First-principles data

tetragonal Ba<sub>2</sub>SnSbO<sub>6</sub> (P4/mmm)
functional: r2SCAN+rVV10
mass density: 6.98 g/cm³
formation energy with respect to competing phases: 32 meV per atom
cohesive energy of the solid: 5.19 eV/atom
N(E<sub>F</sub>): 0.05 per eV per atom

hexagonal Ni<sub>2</sub>MnS<sub>3</sub> (P6<sub>3</sub>/mmc)
functional: r2SCAN
mass density: 4.96 g/cm³
formation energy with respect to competing phases: 30 meV per atom
cohesive energy of the solid: 4.23 eV/atom